Task: estimate the PBEsol ΔSCF on r²SCAN+rVV10 geometries result for a surface Mg atom (bonded to 5 O, and to O of the adsorbate; 0.1 Å above the adsorbate-free surface's top heavy atom; one of 2 alike) beside adsorbed atomic O on bare MgO(100) (coverage 0.71 per nm²) (remark: its calibration, in a metal, may not carry over).
Answer: core-level Mg 2p3/2 binding energy (from the vacuum level of the adsorbate-free surface, calibrated to one measured line) 53.82 eV